DFT results

PtAuGe2 (Pnnm), on the lattice of PtCuGe2 by GGA-PBEsol → mean distance to the nearest neighbour 2.522 Å, mean distance from the Au site to its 8 nearest neighbours 2.551 Å
cubic LiCdPtSn (F4̄3m, cubic) by MACE-MPA-0 (machine-learned potential) → shear modulus (Hill average) 22.17 GPa, Young's modulus (Hill average) 61.05 GPa, elastic constant C11 93.51 GPa, elastic constant C12 77.34 GPa, elastic constant C44 42.32 GPa, Poisson's ratio (Hill average) 0.377
B2NP (P-6m2) by DFT-LDA (remark: without LO-TO splitting) → highest zone-center phonon frequency 1378 cm-1
monoclinic Ag₅CuBi₂ (Pm, monoclinic) by GGA-PBEsol → mean distance from the Bi site to its 12 nearest neighbours 3.063 Å